Computed values

- In3GaSe2S4 (P1): LDA In<sub>3</sub>GaS<sub>6</sub>–In<sub>3</sub>GaSe<sub>6</sub> mixing energy (R3 endmembers as reference) 8.955 meV/atom
- In<sub>3</sub>GaSe<sub>3</sub>S<sub>3</sub> (P1): r2SCAN (remark: doubtful: it includes the strain energy of another functional's geometry) In<sub>3</sub>GaS<sub>6</sub>–In<sub>3</sub>GaSe<sub>6</sub> mixing energy (R3 endmembers as reference) 7.684 meV/atom